Calculated properties

Q: What does PET-OMAD-S (machine-learned potential) give for Ga5As3Se3 (space group Pmm2)?
A: The arithmetic mean of the Voigt and Reuss shear moduli is 26.34 GPa, the Young's modulus (Voigt–Reuss–Hill average) is 65.93 GPa, the Poisson's ratio (Voigt–Reuss–Hill average) is 0.252, the longitudinal acoustic velocity (polycrystalline average) is 3.925 km s⁻¹, the transverse acoustic velocity vT in polycrystalline form is 2.261 km s⁻¹ and the θD^el is 260.1 K.

Q: What does HSE give for the (0001) surface of AgCu8 (space group R-3) (18.8 Å film) (remark: doubtful: it includes the strain energy of another functional's geometry)?
A: The E_surf is 1.32 J/m^2.

Task: estimate the GGA-PBEsol result for TaNbN (space group Cm).
Answer: near-Fermi-level density of states (DOS, window half-width ≈ 0.4 eV) 0.396 states/eV per atom

Q: What does GGA-PBEsol give for C14 Laves phase TiCr2(10-10) (4.2-Å-thick slab)?
A: The E_surf is 3.14 J/m^2.